Calculated properties

Task: estimate the HISS result for V_O with 2 added H near the a-Al2O3/a-SiO2 interface (2.6 angstroms inside the Al2O3 (amorphous) from interface 1) (remark: one site in one model; a metastable level in HSE06; the passivant doesn't stay bonded at the defect; an unsure charge correction; the same calculation in HSE06 missed its lab check).
Answer: ε(+4/+3) − E_VBM, a-Al2O3 4.23 eV